Calculated properties

[Fe(C₃H₆NO₃)(H₂O)₄]²⁺(aq), octahedral, sextet, ligand bound by 1 alcohol O and 1 carboxyl O, protonated at amine N; ligand, in any protonation state: L-serinate by B3LYP-D4/C-PCM with 12 explicit outer waters -> mean bond length from Fe to the ligand's alcohol O 1.884 Å, mean bond length from Fe to the ligand's carboxyl O 2.021 Å, mean bond length from Fe to water 2.093 Å, number of hydrogen bonds donated to the outer waters 9, number of hydrogen bonds accepted from the outer waters 4